Task: estimate the r2SCAN+rVV10 on rescaled rev-vdW-DF2 geometries result for substitutional W on one Si site 2.7 Å below the Si-terminated IrSi(011) surface (unit cell with b < a < c) (remark: the same calculation in rev-vdW-DF2 missed its lab check on pure metals; a whole plane shifted sideways, so it may depend on the slab's size; reference state: a whole plane shifted sideways, so it may depend on the slab's size).
Answer: energy of segregation from the corresponding site 4.5 Å deep to this site (negative if favorable) -0.21 eV

Task: estimate the r2SCAN meta-GGA result for interstitial N at the metastable form of the coincidence interface of C54 TiSi2(001) with N-terminated TiN(111) (one solute atom per 1.38 nm², matched at 7:19 surface cells, rotated by 4.2°, TiN strained by -3.1% and -3.6%, with a the shortest axis and c the longest) (remark: not checked against measurements; an idealized interface, with no sites tried inside the TiN; the clean interface may be only metastable; the fracture surfaces are metastable; the host has moments that may be an artifact; the conductor would break within itself first).
Answer: surface segregation energy of an interstitial solute from bulk TiSi2 onto the TiSi2 fracture surface (< 0 when bound) -4.38 eV

Task: estimate the HSE06 ΔSCF on r2SCAN geometries result for a defect pair of H at an interstitial site and the Si vacancy in hafnium silicate (HfSiO4) in I4_1/amd (charge -3, atom: Hf with 8 O at 2.01 to 2.59 Å, 2.7 Å from the defect) (remark: such values missed their lab check, which had only other elements; the frozen core may make Hf's shifts 10 to 20% too large).
Answer: Hf 4f core-level shift relative to the perfect crystal -1.73 eV

Task: estimate the ωB97M-V//ωB97X-D3(BJ) result for gaseous InMe(OEt)⁻ (anion of: ethoxo(methyl)indium).
Answer: GS spin multiplicity 1

Task: estimate the r2SCAN+rVV10 result for monoclinic (P21/c) HfO2 with La on 6.25% of the cation sites and compensating vacancies on 1.56% of the O sites (clamped to the polar phase's (001) plane at -1% biaxial strain, in its own lowest orientation, one quasi-random Hf30La2O63 cell).
Answer: mean Bader net atomic charge on lanthanum 2.13 e, mean Bader net atomic charge on hafnium 2.71 e and mean Bader net atomic charge on oxygen -1.36 e

Task: estimate the RPBE//rev-vdW-DF2 result for an adlayer of atomic Co on Al/Co-terminated CoAl(110) (0.91 nm² cell) (remark: not checked against measurements; may include the slab's own magnetism; the program warned about an electronic state).
Answer: average formation energy per adsorbate with respect to solid Co, 1.1 adsorbates/nm² 0.70 eV

Task: estimate the DD-RSH-CAM result for Ca replacing Y in cubic yttrium oxide (site 8a, first coordination shell 6 × O, average site–O distance 2.28 Å) (remark: a lower state may be missing; this method missed its lab check on levels).
Answer: luminescence band width at 300 K for capture of an electron by the defect with charge 0 0.72 eV

Q: What does r2SCAN+rVV10//rev-vdW-DF2 give for the dissociation of adsorbed SiCl2N(CH3)2 into adsorbed N(CH3)2 and SiCl2 on Si-terminated hexagonal MoSi2(10-11) (remark: not checked against measurements)?
A: The reaction energy with each species adsorbed separately is -0.21 eV.

Task: estimate the optB88-vdW//r2SCAN+rVV10 result for acetone adsorbed on amorphous Al2O3 surface bearing 7.2 OH groups per nm² (1.11 nm² supercell) (remark: not checked against measurements; includes a surface proton's move; one patch of a glass that a learned potential made; the slab has a lower form).
Answer: molecular E_ads, negative for exothermic adsorption -1.15 eV

Q: What does r2SCAN + spin-orbit coupling + Boltzmann transport with a constant mean free path give for Ge1 Pd1 Y1 in Imm2 (crystal structure from r2SCAN, cell edges a, c, b in order of increasing length) (remark: not checked against measurements)?
A: The transverse orbital magnetoresistance ratio averaged over three axes for field times mean free path of 100 T nm is 3.7 %, the transverse orbital magnetoresistance ratio averaged over three axes for field times mean free path of 1000 T nm is 92 %, the longitudinal Lorentz-force magnetoresistance Δρ/ρ0 (three-axis mean, B × mean free path = 100 T nm) is 1.3 % and the longitudinal Lorentz-force magnetoresistance Δρ/ρ0 (three-axis mean, B × mean free path = 1000 T nm) is 21 %.

Task: estimate the ωB97X-D3(BJ) result for the gas-phase protolysis MoOCl4 + (CH3)2NNH2 → MoO(CH3N(CH3)NH)Cl3 + HCl.
Answer: activation entropy ΔS‡ at 298 K and 1 bar for the singlet pathway from isolated reactants -195.7 J/(mol K) and ZPE(TS) − ΣZPE(isolated reactants) for the singlet path -4.7 kJ mol⁻¹

Q: What does B3LYP-D4/C-PCM with no outer waters give for the aqueous species WO(O2)2(OH)2²⁻ (distorted pentagonal bipyramidal, singlet, ligand bound by 4 O; ligand, in any protonation state: peroxide)?
A: The shortest W–O bond distance to the ligand is 1.972 Å, the longest bond length from W to the ligand's O is 2.009 Å, the W–O_oxo distance is 1.750 Å, the shortest distance from W to a coordinated hydroxide oxygen is 2.011 Å and the d_max(W–OH) is 2.105 Å.